DFT results

Task: estimate the r2SCAN result for Cs4(CN)Cl3(131) in Aem2 (remark: perhaps lowered by a distortion).
Answer: surface energy 0.17 J/m2

Task: estimate the r2SCAN+U result for LiCrTc2O6(0001) in R3 (remark: may be polar).
Answer: surface energy 1.38 J/m2

Task: estimate the r2SCAN result for Mg2AsN3(100) in Cmc21.
Answer: surface energy 1.49 J/m2

Q: What does r2SCAN give for Nb2V4InSn(100) in P4/mmm?
A: The surface energy is 1.75 J/m2.

Task: estimate the r2SCAN result for K4CdAsP(101) in I4mm.
Answer: surface energy 0.13 J/m2

Task: estimate the r2SCAN result for Cr2NiIr3(11-20) in P-62m.
Answer: surface energy 2.53 J/m2

Q: What does r2SCAN give for Cr2Mn2Ir3Pt(001) in Pmm2?
A: The surface energy is 1.84 J/m2.

Task: estimate the r2SCAN result for dimolybdenum carbide(10-11) in P-31m.
Answer: surface energy 2.78 J/m2

Task: estimate the PBEsol result for Zr2Nb4Mn7(11-23) in R-3m (no spin).
Answer: surface energy 2.96 J/m2

Q: What does r2SCAN give for ordered Cs2Hg0.5Cd0.5As0.5P0.5(10-14) in R3m?
A: The surface energy is 0.19 J/m2.

Task: estimate the PBEsol result for Ti5Ni8Ga3(211) in Pm-3m (no spin).
Answer: surface energy 2.12 J/m2

Q: What does r2SCAN+rVV10 give for K2VMnH6(100) in Fm-3m?
A: The surface energy is 0.68 J/m2.

Task: estimate the r2SCAN result for ZrTi2Mn3(11-23) in R3m.
Answer: surface energy 1.86 J/m2

Q: What does r2SCAN give for CrTa17N9(100) in P1?
A: The surface energy is 3.09 J/m2.

Task: estimate the r2SCAN result for the (201) surface of Ti2W8Mn5 in P42/mnm.
Answer: surface energy 3.12 J/m2

Task: estimate the r2SCAN result for Ti2MoFe6(001) in I41/amd.
Answer: surface energy 2.66 J/m2